First-principles data

Compound, Symmetry, System, Theory, Result
Pt₃O₈, R3̄, +1% (0001) biaxial strain, revTPSS, N(E) within ~0.4 eV of EF 0.642 states/eV per atom
Ru₄YSi₆, I4̄2m, -, AM05, N(E) within ~0.4 eV of EF 0.376 states/eV per atom
Pt2PdFe9, P4/mmm, -1.5% uniaxial strain along [001], r2SCAN meta-GGA, N(E) within ~0.4 eV of EF 0.845 states/eV per atom; degree of spin polarisation around EF -68.23 %; maximum atom-resolved spin moment 2.984 μ_B
Cu4Ag2Al9, C2/m, +1.5% uniaxial strain along [010], optB86b-vdW, N(E) within ~0.4 eV of EF 0.323 states/eV per atom
Y₆AsBi₃Sb₂, C2, uniaxial strain ε = +3% along [100], MS2, N(E) within ~0.4 eV of EF 0.167 states/eV per atom
PbAs, C2/m, uniaxial strain ε = -3% along [001], revTPSS, N(E) within ~0.4 eV of EF 0.226 states/eV per atom
CoIrCeSi₂, I4̄m2, -, r2SCAN meta-GGA, N(E) within ~0.4 eV of EF 1.092 states/eV per atom
CuPd₂Ta, Fmmm, fixed VPd₂Cu cell, r2SCAN meta-GGA, N(E) within ~0.4 eV of EF 0.513 states/eV per atom
Pt₃TaSe₈, C2/m, uniaxial strain ε = -1.6% along [001], DFT-LDA, N(E) within ~0.4 eV of EF 0.299 states/eV per atom
Co₁₃Rh₃, Cmm2, +2% (010) biaxial strain, DFT (PBEsol), N(E) within ~0.4 eV of EF 1.149 states/eV per atom; degree of spin polarisation around EF -27.18 %; maximum atom-resolved spin moment 1.681 μ_B; mean in-plane normal stress in the tension-positive convention 8.799 GPa
MnAl6, Cmcm, -1.6% uniaxial strain along [010], r2SCAN+rVV10, N(E) within ~0.4 eV of EF 0.297 states/eV per atom; strain-induced change in total energy 2.393 meV atom⁻¹; axial stress under uniaxial loading (tensile positive) -3.180 GPa
Ag₂Au₈NbTa, P4/mmm, uniaxial strain ε = +1.5% along [001], SCAN, N(E) within ~0.4 eV of EF 0.429 states/eV per atom